First-principles data

Ti2InN (R3m), -1.5% biaxial strain in the (11-20) plane; LDA; density of states within about 0.2 eV of the Fermi energy 0.580 states/eV per atom; average electron speed at the Fermi level 2.620 10⁵ m/s
Y2Cr2B3 (C2/m); AM05; density of states within about 0.2 eV of the Fermi energy 0.662 states/eV per atom
V5RuGe2 (P-4m2), -2.4% uniaxial strain along [100]; HSE03; density of states within about 0.2 eV of the Fermi energy 0.412 states/eV per atom; strain energy per atom 8.590 meV per atom; applied uniaxial stress (σ > 0 for tension) -9.081 GPa
Ba3N2 (P-3m1); SOGGA; density of states within about 0.2 eV of the Fermi energy 0.599 states/eV per atom
YAu2Zn5 (Immm), +0.75% biaxial strain in the (001) plane; PBEsol; density of states within about 0.2 eV of the Fermi energy 0.360 states/eV per atom; strain energy per atom 0.583 meV per atom; half-trace of the in-plane stress tensor (compression negative) 0.813 GPa
H-phase Ti2AlC; HSE03; density of states within about 0.2 eV of the Fermi energy 0.261 states/eV per atom
MoRh6Ga (P4/mmm), -1.2% uniaxial strain along [100]; r2SCAN+SOC; density of states within about 0.2 eV of the Fermi energy 0.610 states/eV per atom
Ca2W2N5 (C2/m), +1.5% shear strain between [010] and [001]; PBEsol; density of states within about 0.2 eV of the Fermi energy 0.191 states/eV per atom; strain energy per atom 0.576 meV per atom; shear component of the stress tensor 0.847 GPa
Ti2IrAl5 (C2/m); LDA; density of states within about 0.2 eV of the Fermi energy 0.532 states/eV per atom
TaPtSi (P-62m); BLYP; density of states within about 0.2 eV of the Fermi energy 0.617 states/eV per atom
AgPdSn (F-43m); WC; density of states within about 0.2 eV of the Fermi energy 0.430 states/eV per atom; average electron speed at the Fermi level 10.28 10⁵ m/s
Co2Fe2PtNi3 (I4mm); PBEsol; density of states within about 0.2 eV of the Fermi energy 0.880 states/eV per atom; spin polarization near E_F -66.03 %; G_Hill 110.9 GPa; VRH-averaged elastic modulus E 286.6 GPa; second-order elastic constant C11 309.7 GPa; second-order elastic constant C12 200.1 GPa